Calculated properties

When the (110) surface of FeCu in P4/mmm (8.7 Å film) is calculated with GGA-PBE, the magnetic moment is 1.4 μB per atom. We ran vdW-DF-cx on the (110) surface plane of FeCo2Ni in P4/mmm, no. 123 (film thickness 5.2 Å) and found that its magnetic moment is 1.7 μB per atom. We ran DFT-LDA on RhCo4 in Immm, no. 71 and found that its magnetic moment is 1.3 μB per atom. When CuCrBr4 in P2/m, no. 10 is calculated with vdW-DF2, the magnetic moment is 0.5 μB per atom. We ran AM05 on Ta2NbVSe16 in I422, no. 97 and found that its magnetic moment is 0.0 μB per atom. We ran GGA-PBEsol on CoCu in P-3m1, no. 164 and found that its magnetic moment is 0.8 μB per atom. When the (001) surface plane of Co3B in Pnma, no. 62 (film thickness 10.9 Å) is calculated with r2SCAN+rVV10, the magnetic moment is 1.1 μB per atom. We ran GGA-PBE on the (110) surface of CoNiAl2 in P4/mmm (6.1 Å film) and found that its magnetic moment is 0.1 μB per atom. When the (110) surface plane of D03 Fe3Ga (film thickness 4.0 Å) is calculated with GGA-PBEsol, the magnetic moment is 1.8 μB per atom. When the (010) surface plane of CrNb2CN2 in Imm2, no. 44 (film thickness 4.3 Å) is calculated with GGA-PBEsol, the magnetic moment is 0.3 μB per atom. We ran GGA-PBE on the (101) surface plane of ThCr2Si2-type LaCo2P2 (film thickness 7.1 Å) and found that its magnetic moment is 0.0 μB per atom. We ran HSE06 hybrid DFT on ordered K1.5Rb0.5NiO2 in Amm2, no. 38 and found that its magnetic moment is 0.4 μB per atom.